First-principles data

We ran r²SCAN+rVV10 on RbTl3Cl4 (space group Cmmm, #65) and found that its electron mass (along a) is 0.32 m_e, its electron mass (along c) is 0.33 m_e and its electron mass (along b) is 1.1 m_e. We ran r2SCAN on MgIr2 (space group C2/m, #12) and found that its formation energy is -0.24 eV/atom. When Rb2MoI2Cl4 (space group I4/mmm, #139) is calculated with r²SCAN+U+rVV10 shifted to the HSE06 gap, the theoretical onset above band gap is 1.62 eV, the onset of direct absorption at 10 per μm is 3.05 eV, the direct absorption at 589 nm is 0.24 per μm and the efficiency of an ideal solar cell 0.5 μm thick by direct absorption is 6.9 %. We ran r²SCAN+rVV10 on Na3NpO4(OH)2·6H2O (space group C2/c, #15) and found that its nearest neighbours (O–H) is 0.97 Å, its nearest neighbours (Np–O) is 1.89 Å and its nearest neighbours (Na–O) is 2.32 Å. We ran r2SCAN on TaNb2Mo3 (space group P4/mmm, #123) and found that its plasma frequency is 7.75 eV, its rms Fermi velocity is 8.39 ×10⁵ m/s, its resistivity times mean free path is 7.21 ×10⁻¹⁶ Ω m², its lowest plasma frequency is 7.07 eV, its highest plasma frequency is 8.07 eV and its resistivity times mean free path along best axis is 6.69 ×10⁻¹⁶ Ω m². We ran r2SCAN on Sr2Pd2Ag (space group C2/c, #15) and found that its volume is 24.4 Å³/atom. When BaRh2As2 (space group C2/c, #15) is calculated with r2SCAN, the electrons per atom (filled shells, Ba 5p) is 6.0, the band centre from the Fermi level (filled shells, Ba 5p) is -13.89 eV, the electrons per atom (filled shells, Rh 4d) is 8.4, the band centre from the Fermi level (filled shells, Rh 4d) is -2.91 eV, the electrons per atom (filled shells, As 4s) is 1.6 and the band centre from the Fermi level (filled shells, As 4s) is -11.79 eV. When MnZr2N3 (space group Immm, #71) is calculated with HSE06, the theoretical band gap is 0.00 eV. We ran r²SCAN+rVV10 on Rb3Ce2ScS6 (space group C2/m, #12) and found that its electron density of states mass is 0.99 m_e, its effective density of conduction states at 300 K is 2.5e+19 per cm³, its distance to the next conduction band of its spin is 0.19 eV, its distance to the conduction bottom of the other spin is 0.10 eV, its hole density of states mass is 14 m_e and its effective density of valence states at 300 K is 1.3e+21 per cm³. We ran r2SCAN on ordered Sc2ZnIn0.5Ga0.5 (space group R-3m, #166) (remark: metallic, and in good metals electrons carry most of the heat) and found that its bulk over shear modulus is 1.77, its longitudinal sound speed is 5.19 km/s, its transverse sound speed is 2.94 km/s, its mean sound speed is 3.27 km/s, its Debye temperature is 363 K and its minimum lattice thermal conductivity is 0.85 W/(m K). When CuMn2O5 (space group Cc, #9) is calculated with HSE06, the theoretical least direct gap is 1.68 eV. When Ta6Ga5 (space group P6_3/mmc, #194) is calculated with r2SCAN, the volume is 16.9 Å³/atom.